Computed values

Compound, Symmetry, Theory, Result
CaCu2GaF8, C2/m, r2SCAN+U, resistivity times mean free path along worst axis 421 ×10⁻¹⁶ Ω m²; spin polarisation of current -100 %
LaAg10Al2, Fmmm, r²SCAN, interband ε2 (0.5 eV) 112; interband ε2 (0.75 eV) 76; interband ε2 (1 eV) 52; interband ε2 (1.25 eV) 35; interband ε2 (1.5 eV) 23; interband ε2 (2 eV) 13
Fe3NiSb12, R-3, r²SCAN, nearest neighbours (Fe–Sb) 2.55 Å; nearest neighbours (Ni–Sb) 2.58 Å
InIrCl6, C2, r2SCAN+rVV10, "band centre from the valence band top (filled shells, Cl 3p) -3.21 eV"
C14H20CoN10O8, P-1, r2SCAN+rVV10, energy of formation -0.44 eV/atom
TlUTeO6, Imma, r²SCAN, "electrons per atom (filled shells, O 2p) 4.8; band centre from the valence band top (filled shells, O 2p) -3.89 eV"
C8H16N4O2, P21/c, r2SCAN+rVV10, nearest neighbours (H–N) 1.03 Å; nearest neighbours (C–H) 1.09 Å; nearest neighbours (C–O) 1.42 Å; nearest neighbours (N–N) 1.44 Å
BaCaGa, P4/nmm, r²SCAN, nearest neighbours (Ca–Ga) 3.16 Å; nearest neighbours (Ba–Ga) 3.43 Å
Sc3Ir2Pd, P4/mmm, r²SCAN, states at Fermi level with spin-orbit coupling 0.36 per eV per atom
Sc3Ru2Si3, Cmcm, r²SCAN, unscreened plasma energy of free electrons 2.26 eV; least unscreened plasma energy over polarisations 1.61 eV; lowest plasmon 18.49 eV; sunlight absorbed by an opaque piece 50 %; daylight through a 10 nm film 29 %; width of hyperbolic range 0.00 eV
Ba4SeS3, P2/m, r2SCAN+rVV10, energy of formation -2.36 eV/atom
Sr2SnGeSe4, P2/m, r2SCAN+rVV10, mean Bader charge (Sr) 1.47 e; mean Bader charge (Sn) 0.96 e; mean Bader charge (Ge) 0.80 e; mean Bader charge (Se) -1.18 e